compound & case & theory & remark & smallest of the three pseudocubic lattice parameters [angstrom] & median of the three pseudocubic lattice parameters [angstrom] & longest cell edge in the pseudocubic setting [angstrom] \\
\hline
antipolar orthorhombic (Pbca) Hf0.5Zr0.5O2 with Mg on 6.25% of the cation sites and compensating vacancies on 3.12% of the O sites & clamped to the polar phase's (001) plane at +2% biaxial strain, in its own lowest orientation, one quasi-random Hf15Zr15Mg2O62 cell & DFT (PBEsol) & not checked against measurements & 4.937 & 5.141 & 5.318 \\
orthorhombic Pca2₁ Hf$_{0.5}$Zr$_{0.5}$O$_2$ & clamped to the polar phase's (101) plane at -2% biaxial strain, in its own lowest orientation, one quasi-random Hf16Zr16O64 cell & DFT-LDA & not checked against measurements & 4.897 & 5.005 & 5.198 \\
antipolar orthorhombic (Pbca) ZrO$_2$ doped with 12.5 cat.% Y, charge-compensated by oxygen vacancies on 3.12% of the O sites & clamped to the polar phase's (001) plane at +2% biaxial strain, in its own lowest orientation, one quasi-random Zr28Y4O62 cell & r²SCAN+rVV10 & not checked against measurements & 5.011 & 5.203 & 5.388 \\
tetragonal (P42/nmc) Hf0.25Zr0.75O2 with Ba on 3.12% of the cation sites and compensating vacancies on 1.56% of the O sites & stress-free, one quasi-random Zr24Hf7BaO63 cell & HSE06 hybrid DFT & not checked against measurements; the tetragonal cell is distorted, and is tetragonal only on average & 5.110 & 5.110 & 5.221 \\
monoclinic (P21/c) Hf0.75Zr0.25O2 with Ca on 6.25% of the cation sites and compensating vacancies on 3.12% of the O sites & stress-free, one quasi-random Hf23Zr7Ca2O62 cell & r²SCAN+rVV10 & not checked against measurements & 5.116 & 5.208 & 5.285 \\
antipolar orthorhombic (Pbca) HfO2 with Se on 1.56% of the anion sites & stress-free, Hf32O63Se cell & DFT (PBEsol) & not checked against measurements & 5.015 & 5.059 & 5.241 \\
Y-doped m-Hf$_{0.25}$Zr$_{0.75}$O$_2$ (P21/c), 6.25 cat% Y, with 1.56% compensating O vacancies & stress-free, one quasi-random Zr23Hf7Y2O63 cell & r²SCAN+rVV10 & - & 5.161 & 5.216 & 5.323 \\
HfO$_2$ + 3.12 at.% Si + 3.12 at.% Ce (cation basis), orthorhombic Pbca, antipolar & stress-free, one quasi-random Hf30SiCeO64 cell & DFT (PBEsol) & not checked against measurements & 4.995 & 5.058 & 5.211 \\
Mg-doped antipolar o-ZrO$_2$ (Pbca), Mg on 3.12% of cation sites, 1.56% compensating and 3.12% uncompensated V_O as fractions of O sites & stress-free, one quasi-random Zr31MgO61 cell & r²SCAN+rVV10 & not checked against measurements & 5.030 & 5.074 & 5.247 \\
non-polar orthorhombic HfO$_2$ (space group Pbcn) co-doped with 9.38 cat.% Al and 9.38 cat.% V & stress-free, one quasi-random Hf26Al3V3O64 cell & DFT (PBEsol) & not checked against measurements & 4.831 & 5.108 & 5.650 \\
Hf$_{0.5}$Zr$_{0.5}$O$_2$ in the monoclinic P21/c phase, Y substituting on 6.25% of cation sites and Cl on 3.12% of anion sites & stress-free, one quasi-random Hf15Zr15Y2O62Cl2 cell & DFT (PBEsol) & not checked against measurements & 5.140 & 5.264 & 5.267 \\
antipolar orthorhombic Pbca Hf$_{0.5}$Zr$_{0.5}$O$_2$ with 1.56% uncompensated O vacancies on the O sites & clamped to the polar phase's (111) plane at +2% biaxial strain, in its own lowest orientation, one quasi-random Hf16Zr16O63 cell & r2SCAN meta-GGA & not checked against measurements & 5.080 & 5.111 & 5.297 \\
Hf$_{0.5}$Zr$_{0.5}$O$_2$ in the monoclinic P21/c phase, Al substituting on 6.25% of cation sites and F on 3.12% of anion sites & stress-free, one quasi-random Hf15Zr15Al2O62F2 cell & r²SCAN+rVV10 & not checked against measurements & 5.106 & 5.151 & 5.312 \\
Ca-W co-doped m-HfO$_2$ (P21/c), 6.25 cat% Ca and 6.25 cat% W & stress-free, one quasi-random Hf28Ca2W2O64 cell & DFT-LDA & not checked against measurements & 5.055 & 5.149 & 5.208 \\
HfO$_2$ + 6.25 at.% Mg + 12.5 at.% Ta (cation basis), orthorhombic Pbca, antipolar & stress-free, one quasi-random Hf26Ta4Mg2O64 cell & r2SCAN meta-GGA & not checked against measurements & 4.983 & 5.045 & 5.207 \\
tetragonal (P42/nmc) ZrO2 with Ge on 6.25% of the cation sites and Ce on 6.25% of the cation sites & stress-free, one quasi-random Zr28Ge2Ce2O64 cell & DFT (PBEsol) & not checked against measurements & 5.091 & 5.120 & 5.121 \\